Simulation summary

We ran PBE+D3(BJ) on Hf₂Ti₂N₄Br₃Cl in Pm and found that its energy of mixing from HfTiN2Cl2 and HfTiN2Br2 in the P21/m structure is -3.102 meV/atom.

When Hf₂Ti₂N₄BrCl₃ in Pm is calculated with optB88-vdW, the energy of mixing from HfTiN2Cl2 and HfTiN2Br2 in the P21/m structure is 7.450 meV/atom.